{"compound": "ordered In0.5Al0.5As0.25P0.25Sb0.5", "space_group": "Pmm2, orthorhombic", "system": "[100] axis strained uniaxially by -4.5%", "method": "PBE", "volume [Å^3/atom]": 28.2}
{"compound": "Ba4InNbO8", "space_group": "C2/m", "system": "at 3 GPa", "method": "r2SCAN", "volume [Å^3/atom]": 16.2}
{"compound": "Na7AgB4O10", "space_group": "P1", "method": "HSE06@PBE", "computed lowest direct band-gap energy E_dir [eV]": 4.384}
{"compound": "ordered Sn0.5Si0.5C", "space_group": "P6_3mc, hexagonal", "system": "under +1.5% shear between [1-100] and [0001]", "method": "PBE", "mean nearest-neighbor separation [Å]": 1.965, "minimum first-shell coordination distance d_min of C [Å]": 1.872, "distance from C to its farthest first-shell neighbor [Å]": 2.213}
{"compound": "Fe2PdPt", "space_group": "P3m1, trigonal", "method": "PBEsol", "magnetic moment per atom [μB/atom]": 1.56}
{"compound": "SiGe5N8", "space_group": "I-4", "system": "+1% biaxial strain in the (001) plane", "method": "r2SCAN", "computed band gap [eV]": 2.29}
{"compound": "ε-indium(II) selenide", "system": "-3% equibiaxial strain in (0001)", "method": "LDA", "strain energy per atom [meV atom⁻¹]": 13.92, "average in-plane normal stress (+ tensile, − compressive) [GPa]": -2.751}
{"compound": "Pd2Ni5", "space_group": "C2/m, monoclinic", "system": "spin polarization neglected", "method": "PBEsol", "cell length a [Å]": 8.061, "unit-cell parameter b [Å]": 3.564, "unit-cell parameter c [Å]": 5.715, "D_calc [g/cc]": 10.35, "mean nearest-neighbor separation [Å]": 2.511}
{"compound": "La2NiSiO6", "space_group": "P4/mmm", "system": "at 9 GPa", "method": "r2SCAN", "remark": "not the ground state", "magnetic moment per atom [μB/atom]": 0.17}
{"compound": "AlB3N4", "space_group": "Pmm2, orthorhombic", "system": "under 3 GPa", "method": "HSE06@PBE", "computed band gap [eV]": 4.16}
{"compound": "BiSbSe3", "system": "two-dimensional (2D) nanosheet, under an in-plane biaxial strain of -2%", "method": "LDA", "strain energy per atom [meV atom⁻¹]": 7.152, "average in-plane stress (tensile positive) [N/m]": -2.118}
{"compound": "monoclinic HfO2", "space_group": "P21/c", "system": "+2.4% biaxial strain in the (001) plane, other dimensions held", "method": "r²SCAN+rVV10", "computed band gap [eV]": 4.51, "observed": "unstrained HfO2 (monoclinic, P21/c): band gap = 5.8 eV"}